monoclinic ZrO2 [P21/c], Cl on O's site next to interstitial O, charge -1, on the O site with 3 Zr at 2.05 to 2.16 Å by r2SCAN meta-GGA -> Q_Zr (Bader, single atom at r = 3.3 Å from the defect centre) 2.66 e, Q_Zr (Bader, single atom at r = 3.8 Å from the defect centre) 2.64 e, Q_O (Bader, single atom at r = 3.8 Å from the defect centre) -1.35 e, Q_O (Bader, single atom at r = 3.9 Å from the defect centre) -1.29 e, Q_O (Bader, single atom at r = 4.9 Å from the defect centre) -1.34 e, Q_O (Bader, single atom at r = 5.6 Å from the defect centre) -1.28 e